Calculations on trigonal NbMo$_{3}$Se$_{6}$Te$_{2}$ in P3m1 (+0.8% equibiaxial strain in (0001)) with HSE06+D3(BJ) (remark: doubtful: the average over energy may be far from the value at the Fermi level itself, and can even change the other way) yield a density of states within about 0.4 eV of the Fermi energy of 0.192 states/eV per atom. Calculations on orthorhombic BaZnGa$_{2}$Ge in F222 (F222-ordered) with PET-OMat-S (machine-learned potential) yield a formation energy from the elements of -0.37 eV/atom. In the lab, unstrained GaN (zincblende, F-43m) shows a band gap of 3.23 eV (direct, modulated photoreflectance). With mTASK, we obtain for zinc-blende GaN in F-43m (+1.6% uniaxial strain along [110]) a calculated smallest direct gap of 2.526 eV. With DFT (LDA), we obtain for tetragonal Sc$_{2}$ZrPd in P4/mmm (-0.5% equibiaxial strain in (001)) a calculated VBM–CBM gap of 0.00 eV.